Calculations on the gas-phase abstraction Ru(EtCp)(dmpd) + OH → Ru(cyclo[C(CH2CH2)CHCHCHCH])(dmpd) + H2O (dmpd: 2,4-dimethylpentadienyl) with ωB97X-D3(BJ) yield a Hirshfeld charge on the Ru in the first product of 0.38 e, a O-H distance (new bond in the second product) of 0.96 Å, a O-H Mayer bond order (new bond in the second product) of 1.00 and a Hirshfeld charge on the O in the second product of -0.33 e. Calculations on the gas-phase abstraction Ru(PhEt)(chd) + OH → Ru(cyclo[C(CHCH3)CHCHCHCHCH])(chd) + H2O (PhEt: ethylbenzene, chd: 1,3-cyclohexadiene) with ωB97X-D3(BJ) yield a Hirshfeld charge on the Ru in the first product of 0.33 e, a O-H distance (new bond in the second product) of 0.96 Å, a O-H Mayer bond order (new bond in the second product) of 1.00 and a Hirshfeld charge on the O in the second product of -0.33 e. Calculations on the vapor-phase abstraction reaction of RuCl₄ with hydrogen atoms producing RuCl₃ and HCl with ωB97X-D3(BJ) yield a Hirshfeld charge on the Ru in the first product of 0.49 e, a H-Cl distance (new bond in the second product) of 1.28 Å and a H-Cl Mayer bond order (new bond in the second product) of 0.99. With ωB97X-D3(BJ), we obtain for the gas-phase abstraction Ru(EtCp)(dmpd) + CH3 → Ru(cyclo[C(CH2CH2)CHCHCHCH])(dmpd) + CH4 (dmpd: 2,4-dimethylpentadienyl) a Hirshfeld charge on the Ru in the first product of 0.38 e, a C-H distance (new bond in the second product) of 1.10 Å, a C-H Mayer bond order (new bond in the second product) of 1.00 and a Hirshfeld charge on the C in the second product of -0.17 e. With ωB97X-D3(BJ), we obtain for the gas-phase abstraction Ru(EtCp)(dmpd) + OH → Ru(cyclo[C(CHCH3)CHCHCHCH])(dmpd) + H2O (dmpd: 2,4-dimethylpentadienyl) a Hirshfeld charge on the Ru in the first product of 0.34 e, a O-H distance (new bond in the second product) of 0.96 Å, a O-H Mayer bond order (new bond in the second product) of 1.00 and a Hirshfeld charge on the O in the second product of -0.33 e. Calculations on the vapor-phase abstraction reaction of RuCl₂(CO)₃ with hydrogen atoms producing RuCl(CO)₃ and HCl with ωB97X-D3(BJ) yield a Hirshfeld charge on the Ru in the first product of 0.29 e, a H-Cl distance (new bond in the second product) of 1.28 Å and a H-Cl Mayer bond order (new bond in the second product) of 0.99. With ωB97X-D3(BJ), we obtain for the gas-phase abstraction Ru(EtCp)2 + OH → Ru(cyclo[C(CHCH3)CHCHCHCH])(EtCp) + H2O a Hirshfeld charge on the Ru in the first product of 0.30 e, a O-H distance (new bond in the second product) of 0.96 Å, a O-H Mayer bond order (new bond in the second product) of 1.00 and a Hirshfeld charge on the O in the second product of -0.33 e. Calculations on the gas-phase abstraction Ru(C2H5)Cp(CO)2 + OH → Ru(C2H4)Cp(CO)2 + H2O with ωB97X-D3(BJ) yield a Hirshfeld charge on the Ru in the first product of 0.32 e, a O-H distance (new bond in the second product) of 0.96 Å, a O-H Mayer bond order (new bond in the second product) of 1.00 and a Hirshfeld charge on the O in the second product of -0.33 e. With ωB97X-D3(BJ), we obtain for the gas-phase abstraction Ru(PhEt)(chd) + CH3 → Ru(cyclo[C(CH2CH2)CHCHCHCHCH])(chd) + CH4 (PhEt: ethylbenzene, chd: 1,3-cyclohexadiene) a Hirshfeld charge on the Ru in the first product of 0.32 e, a C-H distance (new bond in the second product) of 1.10 Å, a C-H Mayer bond order (new bond in the second product) of 1.00 and a Hirshfeld charge on the C in the second product of -0.17 e. Calculations on the gas-phase abstraction Ru(cymene)(chd) + OH → Ru(cyclo[C(CH(CH3)2)CHCHC(CH2)CHCH])(chd) + H2O (chd: 1,3-cyclohexadiene, cymene: p-cymene) with ωB97X-D3(BJ) yield a Hirshfeld charge on the Ru in the first product of 0.33 e, a O-H distance (new bond in the second product) of 0.96 Å, a O-H Mayer bond order (new bond in the second product) of 1.00 and a Hirshfeld charge on the O in the second product of -0.33 e.